First-principles data

compound & space group & system & method & algebraically smallest eigenvalue of Pij, the elastic dipole tensor, in the +1 charge state with EF at the valence-band edge (positive if the crystal expands) [eV] & middle eigenvalue of the elastic dipole tensor, charge state +1, EF at the valence band maximum (positive for lattice expansion) [eV] & largest elastic dipole eigenvalue at charge +1, Fermi energy at the valence-band maximum (positive if the lattice expands) [eV] \\
\hline
diamond cubic silicon & Fd-3m, no. 227 & defect pair of a substitutional zinc dopant and a substitutional tellurium dopant, most stable geometry for each charge state & HSE & 5.1 & 10.7 & 12.2 \\